DFT results

## O-precovered Ru(0001) (0.25 ML, hcp sites, 2×2), surface Ru atom (bonded to O and 9 Ru, and to Mo of the adsorbate; 1.1 Å below the adsorbate-free surface's top heavy atom) beside intact adsorbed Mo(C6H6)2, areal coverage of 0.99 per square nanometer
r²SCAN ΔSCF on r²SCAN+rVV10 geometries results
remark: its lab check passed, but had no case like this; partly dissociated, with a bond stretched by over 18%; at best metastable, as a reacted form is lower; a bond of the surface opens
Ru 3d5/2 binding energy (referenced to the Fermi level, calibrated to one measured line): 280.00 eV
Ru 3d5/2 core-level shift with respect to the substrate line: 0.00 eV
Ru 3d5/2 XPS shift due to initial-state effects, measured from the substrate's own peak: 0.07 eV
final-state contribution to the Ru 3d5/2 core-level shift relative to the substrate peak: -0.07 eV